Computed values

Zr<sub>2</sub>AlN MAX phase, +2% biaxial strain in the (0001) plane
functional: PBE
density of states within about 0.2 eV of the Fermi level: 0.398 states/eV per atom
energy relative to the unstrained cell: 10.97 meV/atom
mean in-plane stress, positive in tension: 5.303 GPa

Li<sub>5</sub>In<sub>4</sub> in P-3m1, +2.4% uniaxial strain along [11-20]
functional: r2SCAN
density of states within about 0.2 eV of the Fermi level: 0.161 states/eV per atom
energy relative to the unstrained cell: 1.789 meV/atom
uniaxial stress, positive in tension: 1.577 GPa

IrNi<sub>3</sub>Ge<sub>2</sub>Si<sub>2</sub> in Pm
functional: r2SCAN
density of states within about 0.2 eV of the Fermi level: 0.263 states/eV per atom

BaCd<sub>2</sub>Sb<sub>2</sub> in P-3m1
functional: PBEsol
remark: doubtful
density of states within about 0.2 eV of the Fermi level: 0.045 states/eV per atom

Ba<sub>2</sub>BiTaO<sub>6</sub> in P4/mmm
functional: TPSS
density of states within about 0.2 eV of the Fermi level: 0.098 states/eV per atom

TiNbO<sub>4</sub> in Cmmm
functional: r2SCAN
density of states within about 0.2 eV of the Fermi level: 0.553 states/eV per atom

hcp Rh in P6<sub>3</sub>/mmc, +2.4% uniaxial strain along [11-20]
functional: PBE
density of states within about 0.2 eV of the Fermi level: 1.786 states/eV per atom
energy relative to the unstrained cell: 7.352 meV/atom
uniaxial stress, positive in tension: 6.907 GPa

AgBiNI in Pm, at 1.5 GPa
functional: PBE
density of states within about 0.2 eV of the Fermi level: 0.251 states/eV per atom